First-principles data

LDA run on indium gallium selenide (InGaSe2) (space group No. 156), two-dimensional crystal, 1 layer thick (remark: doubtful) finished: ionisation energy = 5.92 eV
revPBE+D3(BJ) run on (110)-oriented zinc-blende indium mononitride surface, 8.8 Å thick layer finished: ionisation energy = 5.06 eV
HSE06@PBE run on (0001)-oriented α-quartz germanium(IV) oxide surface, 15.2 Å thick layer finished: ionisation energy = 9.76 eV
revPBE run on (11-20)-oriented MoSi3C4 surface (space group No. 156), 4.6 Å thick layer finished: ionisation energy = 4.88 eV